Compound & Symmetry & System & Functional & Remark & Conduction-band effective mass [m₀] \\
\hline
CsLiCd$_3$O$_4$ & Cm, monoclinic & - & LDA & - & 0.22 \\
Zn6S5Te & P3m1 & - & r²SCAN & - & 0.18 \\
CdGa$_4$P$_4$Se & R3m, rhombohedral & - & mBEEF & - & 0.14 \\
Ti$_2$Rh$_2$BiAs & P$\bar{4}$m2, tetragonal & - & HSEsol & doubtful & 0.68 \\
YLiSTe & R$\bar{3}$m, rhombohedral & - & LDA & - & 1.12 \\
Se$_2$PtS$_6$ & C2/m, monoclinic & - & rev-vdW-DF2 & doubtful & 0.44 \\
ordered AlSe$_{0.5}$S$_{0.5}$ & P2/m, monoclinic & - & PBEsol & - & 0.94 \\
NaMoGa2F6 & Fm-3m & - & PBEsol & - & 0.51 \\
Ag2InGaO4 & R-3m & 1 + 1 superlattice & r2SCAN+D3(BJ) & - & 0.32 \\
Sr$_4$GeTe$_5$ & I4/mmm, tetragonal & - & PBEsol & - & 0.17 \\
ordered Cd$_{0.5}$Zn$_{0.5}$SiP$_2$ & I$\bar{4}$, tetragonal & - & r²SCAN & - & 0.42 \\
KSrSCl & R3m, rhombohedral & - & PBEsol & - & 0.37 \\
ordered Ga$_{0.8}$Al$_{0.2}$P$_{0.2}$As$_{0.8}$ & R3m, rhombohedral & - & r²SCAN & - & 0.09 \\
CaCdO$_2$ & Pnma, orthorhombic & - & PBEsol & - & 0.26 \\
MgCd2ZnTe4 & R3m & - & PBEsol & - & 0.09 \\
HgZn$_5$S$_3$Se$_3$ & P3m1, trigonal & - & PBEsol+U & - & 0.12 \\
Ir4As4TeSe3 & R3 & - & r²SCAN & - & 0.88 \\
Ag2CuTaTe4 & P-42m, No. 111 & - & HSE06 & - & 1.02 \\
AlAsO4 & Fd-3m & - & TASK & - & 0.41 \\
Ga4AlN5 & R3m & - & r2SCAN+rVV10 & - & 0.20 \\
ordered SnZnS$_{1.5}$Se$_{0.5}$ & P3m1, trigonal & - & r²SCAN & - & 0.52 \\
PbSbO2F & P21/m & - & PBEsol & - & 0.58 \\
Rb$_3$ClI$_2$ & P$\bar{3}$m1, trigonal & - & r²SCAN & - & 0.38 \\
Y$_2$Sc$_2$InN$_5$ & R3m, rhombohedral & - & r²SCAN & - & 0.38 \\